Computed values

* Ge5SSe3Te (R3m, rhombohedral), 1.5 GPa: r2SCAN unit-cell edge length a 3.930 Å, unit-cell edge length c 51.41 Å, density 5.503 g/cc, nearest-neighbor distance averaged over all atoms 2.640 Å, minimum first-shell distance around Se 2.627 Å, longest Se bond length in the first coordination shell 3.075 Å
* Hf2MoPt (P4/mmm): PBEsol atomic volume 18 Å3/atom
* YLaIrZn (F-43m): HSE06 minimum optical phonon frequency ω_min at the Γ point (imaginary modes negative) 57.58 cm⁻¹
* Mo6AlGe (Pm-3, cubic): vdW-DF-cx atomic volume 15 Å3/atom
* HfZrPt2Se4Te4 (C2/m, monoclinic): HSE12 (remark: doubtful: it includes the strain energy of another functional's geometry) alloy formation enthalpy from the P-3m1 parent compounds HfPtSe2Te2 and ZrPtSe2Te2 0.297 meV per atom
* Sr2MgAs2 (Cmc21, orthorhombic): PBEsol max. Γ phonon freq. (computed cell) 281.6 cm⁻¹
* TaInS2 (P-6m2), +2.4% uniaxial strain along [0001]: PBEsol atomic volume 21 Å3/atom
* Ca2MnO2Cl2 (I4/mmm, tetragonal): rVV10 DOS near E_F (about ±0.2 eV) 0.346 states/eV per atom, degree of spin polarisation around E_F -51.93 %, largest on-site spin moment 3.050 μ_B